Calculated properties

CsGe7P15 in R3m, rhombohedral, temperature: 900, bands: hse06, carriers: electrons, doping: 19; strained cells' stresses (r2SCAN+rVV10); AMSET input longitudinal modulus: 94 GPa
ordered NaIn0.5Al0.5Sn2 in P2_1, monoclinic, temperature: 900, bands: hse06, carriers: electrons, doping: 19; strained cells' stresses (r2SCAN); AMSET input longitudinal modulus: 69 GPa
Zn2Ga3RhO8 in R-3m, rhombohedral, temperature: 300, bands: hse06, carriers: electrons, doping: 19; strained cells' stresses (r2SCAN); AMSET input longitudinal modulus: 307 GPa
ordered Hg0.5Zn0.5Te in I-42d, tetragonal; strained cells' stresses (r2SCAN); AMSET input longitudinal modulus: 70 GPa
Ag2ZnSnTe4 in I-4, tetragonal, temperature: 600, bands: hse06, carriers: holes, doping: 19; strained cells' stresses (r2SCAN); AMSET input longitudinal modulus: 64 GPa
AuSi2P3 in Cc, monoclinic, temperature: 600, bands: hse06, carriers: electrons, doping: 19; strained cells' stresses (r2SCAN+rVV10); AMSET input longitudinal modulus: 177 GPa
Tl2Ni2O7 in Fd-3m, cubic, temperature: 900, bands: hse06, carriers: electrons, doping: 19; strained cells' stresses (r2SCAN+U); AMSET input longitudinal modulus: 338 GPa
Cu3Au3Ta2Te8 in R3m, rhombohedral, temperature: 600, bands: hse06, carriers: holes, doping: 19; strained cells' stresses (r2SCAN+rVV10); AMSET input longitudinal modulus: 63 GPa
TaCoGe in F-43m, cubic, temperature: 300, bands: hse06, carriers: holes, doping: 19; strained cells' stresses (r2SCAN); AMSET input longitudinal modulus: 359 GPa
Cs2PdC2 in P-3m1, trigonal, temperature: 600, bands: hse06, carriers: electrons, doping: 19; strained cells' stresses (r2SCAN+rVV10); AMSET input longitudinal modulus: 52 GPa
Ga2Te5 in P4/nnc, temperature: 600, bands: hse06, carriers: holes, doping: 19; strained cells' stresses (r2SCAN+rVV10); AMSET input longitudinal modulus: 49 GPa
BiSbSe4 in Cm, monoclinic, temperature: 600, bands: hse06, carriers: electrons, doping: 19; strained cells' stresses (r2SCAN+rVV10); AMSET input longitudinal modulus: 49 GPa
In2SiTe in I-42d, tetragonal, temperature: 600, bands: hse06, carriers: holes, doping: 19; strained cells' stresses (r2SCAN); AMSET input longitudinal modulus: 76 GPa
ordered Hg0.25Zn0.75Sb2 in P2_1, monoclinic, temperature: 600, bands: hse06, carriers: electrons, doping: 19; strained cells' stresses (r2SCAN+rVV10); AMSET input longitudinal modulus: 75 GPa
ZrI2 in P63/mmc, temperature: 600, bands: hse06, carriers: electrons, doping: 19; strained cells' stresses (r2SCAN+D4); AMSET input longitudinal modulus: 49 GPa
rutile SnO2 in P4_2/mnm, tetragonal; strained cells' stresses (r2SCAN); AMSET input longitudinal modulus: 335 GPa
alpha-B2O3; strained cells' stresses (r2SCAN); AMSET input longitudinal modulus: 118 GPa
ordered Sn0.75Ge0.25Se in Pm, monoclinic, temperature: 900, bands: hse06, carriers: electrons, doping: 19; strained cells' stresses (r2SCAN+rVV10); AMSET input longitudinal modulus: 57 GPa
full-Heusler Fe2TiGe in Fm-3m, temperature: 300, bands: hse06, carriers: electrons, doping: 19; strained cells' stresses (r2SCAN); AMSET input longitudinal modulus: 432 GPa
Ag2CdGeS4 in Pna2_1, orthorhombic; strained cells' stresses (r2SCAN); AMSET input longitudinal modulus: 79 GPa
Cu2SiTe3 in Cmc2_1, orthorhombic, temperature: 600, bands: hse06, carriers: holes, doping: 19; strained cells' stresses (r2SCAN+rVV10); AMSET input longitudinal modulus: 99 GPa
CsYTe2 in R-3m, rhombohedral, temperature: 900, bands: hse06, carriers: holes, doping: 19; strained cells' stresses (r2SCAN); AMSET input longitudinal modulus: 52 GPa
TiO2(B) in C2/m, temperature: 300, bands: hse06, carriers: holes, doping: 19; strained cells' stresses (r2SCAN); AMSET input longitudinal modulus: 289 GPa
Ag2ZnSiTe4 in I-4, temperature: 600, bands: hse06, carriers: holes, doping: 19; strained cells' stresses (r2SCAN); AMSET input longitudinal modulus: 70 GPa